ZrBeSi (P6₃/mmc, no. 194) | DFT (r2SCAN) | CIE L* 77 | color coordinate a* 0.00 | b* value 3 | CIELAB chroma C* 3
Cu2MgSiSeS3 (Cm) | DFT (r2SCAN) | number of electrons in occupied 3d states per Cu atom 9.8 | band center ε_3d − E_VBM of occupied Cu states -1.68 eV | number of electrons in occupied 3p states per Si atom 2.2 | number of electrons in occupied 4p states per Se atom 4.9 | band center ε_4p − E_VBM of occupied Se states -3.51 eV | number of electrons in occupied 3p states per S atom 4.9